Calculated properties

hybrid DFT (HSE06) run on BaBiCuTe₃ in #63 finished: calculated smallest direct gap = 1.593 eV
DFT (r2SCAN) run on Be₂Zn₃Se₃Te₂ in #160, P = 1 GPa finished: calculated smallest direct gap = 1.444 eV
DFT (r2SCAN) run on CsNaZnS₂ in #15, [100] axis strained uniaxially by -1.5% finished: calculated smallest direct gap = 3.115 eV
mBJ run on CdGa₄O₇ in #15 finished: calculated smallest direct gap = 4.442 eV
DFT (PBEsol) run on Rb2Na2Pb4SbAs3 in Cm, +2% biaxial strain in the (001) plane, other dimensions held finished: calculated smallest direct gap = 0.530 eV
r2SCAN+D3(BJ) run on C₅H₈Te₃ in #15 finished: calculated smallest direct gap = 1.087 eV
SG4 run on Ba₄O₂TeSe in #38 finished: calculated smallest direct gap = 1.596 eV
SCAN run on PbCdS₂ in #122, in the PbZnS₂ lattice finished: calculated smallest direct gap = 1.805 eV
hybrid DFT (HSE06) run on Li₂HgSiSTe₃ in #8 finished: calculated smallest direct gap = 1.589 eV, hole effective mass m_h* harmonically averaged over directions = 0.701 m_e
evGW0@r2SCAN run on MoCl₆ in #162 finished: calculated smallest direct gap = 3.060 eV
HSE06+D3 run on C₄H₆Cl₁₀Ge₄ in #2 finished: calculated smallest direct gap = 5.407 eV
hybrid DFT (HSE06) run on FeGaO₄ in #109, +1.6% biaxial strain parallel to (001) finished: calculated smallest direct gap = 1.105 eV, largest local spin magnetic moment μ_spin = 2.648 μB
hybrid DFT (HSE06) run on In₂Ga₅P₆Sb in #160 finished: calculated smallest direct gap = 0.706 eV
r2SCAN+rVV10 run on Ge2Bi2S2Te3 in R3m, -0.8% biaxial strain in the (0001) plane finished: calculated smallest direct gap = 0.888 eV
r2SCAN+D3(BJ) run on silicon tetrafluoride in #15, +2% biaxial strain parallel to (001) finished: calculated smallest direct gap = 8.921 eV
DFT (r2SCAN) run on MgZn₃Cd₂S₂Se₄ in #8 finished: calculated smallest direct gap = 1.662 eV